compound & space group & system & functional & net μ_spin per cell [Bohr magnetons] & maximum local spin moment [Bohr magnetons] \\
\hline
LaTaN2O & P21/m & Ge substituting for N (4-fold site), 1 in 12 & r2SCAN & 1 & 0.293 \\
monoclinic aluminum orthovanadate & P2/c, no. 13 & point defect v(O)[0] (next to 2 Al and 1 V), 24 atoms/cell & PBEsol & 2 & 0.524 \\